{"compound": "the reaction CCCCC* → CCC* + C2* on Si-terminated NbSi2(10-12)", "method": "harmonic transition-state theory on RPBE//rev-vdW-DF2", "remark": "the surface itself rearranges", "log10(k_f/s⁻¹) at 200 °C": 2.8, "log10(k_f/s⁻¹) at 300 °C": 4.7, "log10(k_f/s⁻¹) at 400 °C": 5.9, "log10 k_b (s⁻¹ per site, unit coverages) at 300 °C": 1.2}
{"compound": "clean NiAl(110)", "system": "surface Ni atom (bonded to 6 Al and 4 Ni, and to W of the adsorbate; 0.2 Å below the adsorbate-free surface's top heavy atom) beside intact adsorbed WCl5, coverage 1.08 per nm²", "method": "r2SCAN ΔSCF on r2SCAN+rVV10 geometries", "remark": "its lab check passed, but had no case like this", "Ni 2p3/2 initial-state shift vs. the substrate line [eV]": 0.43}
{"compound": "4H-CSi", "system": "Ge_Si–O_C complex, 4H polytype, charge 0, on the Si site with 4 C at 1.89 to 1.90 Å and the C site with 4 Si at 1.89 Å, atom: O with 2 Si at 1.68 Å, part of the defect", "method": "PBEsol ΔSCF on r2SCAN geometries", "remark": "such values missed their lab check", "O 1s core-level binding energy shift relative to substitutional O on the C site in charge state +2 [eV]": -2.57}
{"compound": "the gas-phase dissociation ZnHEt → ZnH + C2H5", "method": "ωB97M-V//ωB97X-D3(BJ)", "remark": "not checked against measurements", "ΔE_diss(0 K) [eV]": 2.86}